Computed values

hydrogen-passivated Ge(100)-2×1 surface with a single H on every dimer atom, F atom (bonded to Ge of the surface) of reacted NF3 (split into F2N (on Ge) and F (on Ge)), adsorbed at a surface density of 0.78 × 10¹⁴ per cm² / r2SCAN on r2SCAN+rVV10 geometries (remark: other products may be lower) / ground-state QTAIM charge of F: -0.74 e / Bader charge of F with the core hole (hole charge included): -0.02 e / increase in the adsorbate's Bader electron population with the core hole (an overestimate of the charge transfer): 0.26